crystal	system	theory	remark	result
solution-phase ionization [TaO(C2H4NO2)(OH)3]⁻ + H2O ⇄ [TaO(C2H4NO2)(OH)4]²⁻ + H⁺ (solvent: water)	ligand, in any protonation state: glycinate	ωB97M-V/C-PCM//B3LYP-D4 with no outer waters and a literature proton hydration energy	the same calculation in ωB97M-V/SMD missed its lab check	dissociation constant (pKa, 25 °C) 17.7
acid dissociation [Ce(C2H4NO2)2(H2O)5]⁺(aq) ⇌ [Ce(C2H4NO2)2(OH)(H2O)3](aq) + H2O + H⁺(aq)	ligand, in any protonation state: glycinate	ωB97M-V/C-PCM//B3LYP-D4 with no outer waters and a literature proton hydration energy	the same calculation in ωB97M-V/SMD missed its lab check	dissociation constant (pKa, 25 °C) 9.0
reaction [Hf(C3H2O4)2(H2O)3](aq) ⇌ [Hf(C3H2O4)2(OH)(H2O)2]⁻(aq) + H⁺(aq)	ligand, in any protonation state: malonate	LC-ωPBE-D3(BJ)/SMD//B3LYP-D4 with no outer waters and a literature proton hydration energy	the same calculation in ωB97M-V/SMD missed its lab check; the method's mean absolute error on like measurements is 4.1 log units	dissociation constant (pKa, 25 °C) 1.5
the aqueous equilibrium [Ga(C10H13N2O8)(H2O)] ⇌ [Ga(C10H12N2O8)]⁻ + H2O + H⁺	ligand, in any protonation state: ethylenediaminetetraacetate	ωB97M-V/SMD//B3LYP-D4 with no outer waters and a literature proton hydration energy	this method missed its lab check; the method's mean absolute error on like measurements is 4.1 log units	dissociation constant (pKa, 25 °C) -5.1; ΔrG° at 25 °C -29.1 kJ mol⁻¹
[Fe(C6H4O2)(H2O)4] = [Fe(C6H4O2)(OH)(H2O)2]⁻ + H2O + H⁺ in water	ligand, in any protonation state: catecholate	ωB97M-V/SMD//B3LYP-D4 with 12 explicit outer waters	this method missed its lab check; the method's mean absolute error on like measurements is 1.6 log units	dissociation constant (pKa, 25 °C) 11.2; ΔrG° at 25 °C 63.9 kJ mol⁻¹
formation of [Cd(C3H2O4)(OH)(H2O)3]⁻ from [Cd(C3H2O4)(H2O)6] in aqueous solution with release of 2 H2O and one H⁺	ligand, in any protonation state: malonate	r2SCAN-D4/SMD//B3LYP-D4 with no outer waters and a literature proton hydration energy	the same calculation in ωB97M-V/SMD missed its lab check; the method's mean absolute error on like measurements is 4.0 log units	dissociation constant (pKa, 25 °C) 11.2
the aqueous equilibrium [Sn(C6H4O2)(OH)2(H2O)2] ⇌ [Sn(C6H4O2)(OH)3(H2O)]⁻ + H⁺	ligand, in any protonation state: catecholate	ωB97M-V/SMD//B3LYP-D4 with 12 explicit outer waters	this method missed its lab check; the method's mean absolute error on like measurements is 1.6 log units	dissociation constant (pKa, 25 °C) 4.2; ΔrG° at 25 °C 23.9 kJ mol⁻¹
loss of H⁺ from [Fe(C2H5O7P2)(H2O)4]⁻ to give [Fe(C2H4O7P2)(H2O)4]²⁻ in aqueous solution	ligand, in any protonation state: 1-hydroxyethane-1,1-diphosphonate	ωB97M-V/SMD//B3LYP-D4 with 12 explicit outer waters	this method missed its lab check; the method's mean absolute error on like measurements is 1.6 log units	dissociation constant (pKa, 25 °C) 5.7; ΔrG° at 25 °C 32.6 kJ mol⁻¹
[Ta(C2H3O2)2(OH)3](aq) + H2O ⇌ [TaO(C2H3O2)2(OH)2(H2O)]⁻(aq) + H⁺(aq)	ligand, in any protonation state: acetate	ωB97M-V/SMD//B3LYP-D4 with no outer waters and a literature proton hydration energy	this method missed its lab check; the method's mean absolute error on like measurements is 4.1 log units	dissociation constant (pKa, 25 °C) 3.6; ΔrG° at 25 °C 20.4 kJ mol⁻¹
aqueous dissociation ([Sc(C4H5O6)(H2O)6]^2+ = [Sc(C4H4O6)(H2O)4]^+ + 2 H2O + H^+)	ligand, in any protonation state: L-tartrate	PBE0-D3(BJ)/SMD//B3LYP-D4 with no outer waters and a literature proton hydration energy	the same calculation in ωB97M-V/SMD missed its lab check; the method's mean absolute error on like measurements is 4.1 log units	dissociation constant (pKa, 25 °C) -5.6
acid dissociation [Ce(C2H6O7P2)(OH)(H2O)5]⁺(aq) ⇌ [Ce(C2H5O7P2)(OH)(H2O)4](aq) + H2O + H⁺(aq)	ligand, in any protonation state: 1-hydroxyethane-1,1-diphosphonate	ωB97M-V/SMD//B3LYP-D4 with no outer waters and a literature proton hydration energy	this method missed its lab check; the method's mean absolute error on like measurements is 4.1 log units	dissociation constant (pKa, 25 °C) 0.7; ΔrG° at 25 °C 3.8 kJ mol⁻¹
aqueous equilibrium [Co(C10H12N2O8)(H2O)]²⁻ ⇌ [Co(C10H12N2O8)(OH)]³⁻ + H⁺	ligand, in any protonation state: ethylenediaminetetraacetate	ωB97M-V/C-PCM//B3LYP-D4 with no outer waters and a literature proton hydration energy	the same calculation in ωB97M-V/SMD missed its lab check	dissociation constant (pKa, 25 °C) 20.6